{"compound": "MnAsO3", "space_group": "R3m", "system": "(11-20) surface, 5.5 Å film", "method": "PBEsol", "density of states within about 0.2 eV of the Fermi level [states/eV per atom]": 0.085, "spin polarisation near the Fermi level [%]": 100, "largest spin moment on one atom [μB]": 3.548}
{"compound": "Ta2AsP", "space_group": "Imm2, orthorhombic", "system": "(010) facet, 6.8 Å thick layer", "method": "LDA", "density of states within about 0.2 eV of the Fermi level [states/eV per atom]": 0.511}
{"compound": "CoNiB", "space_group": "Ima2, orthorhombic", "method": "vdW-DF2", "density of states within about 0.2 eV of the Fermi level [states/eV per atom]": 1.031, "spin polarisation near the Fermi level [%]": -36.13, "largest spin moment on one atom [μB]": 0.378}
{"compound": "HfZrCN", "space_group": "P3m1, trigonal", "system": "(11-20) facet, 8.0 Å thick layer", "method": "PBEsol", "density of states within about 0.2 eV of the Fermi level [states/eV per atom]": 0.504}